Simulation summary

1. orthorhombic potassium calcium chloride KCaCl3 (Cmcm), neutral Cl monovacancy (V_Cl) (site 1 of 2), 30-atom supercell: DFT-r2SCAN total spin magnetic moment of the cell 1 Bohr magnetons, highest spin magnetic moment among all atomic sites 0.060 Bohr magnetons
2. Ca6Sn2NF (I4/mmm), As substituting for Sn, 1 in 6: DFT-HSE06 (remark: doubtful) total spin magnetic moment of the cell 0.000 Bohr magnetons, highest spin magnetic moment among all atomic sites 0.000 Bohr magnetons
3. triclinic titanium vanadium tin selenide TiVSn2Se8 (P1), I-on-Se substitution (I_Se) (site 6 of 8), on 1 of 16 sublattice sites: HISS total spin magnetic moment of the cell 2.855 Bohr magnetons, highest spin magnetic moment among all atomic sites 1.939 Bohr magnetons
4. Ga5AlNP5 (Pm), neutral P vacancy (site 5 of 5), 24-atom cell: DFT-HSE06 (remark: doubtful) total spin magnetic moment of the cell 0.250 Bohr magnetons, highest spin magnetic moment among all atomic sites 0.046 Bohr magnetons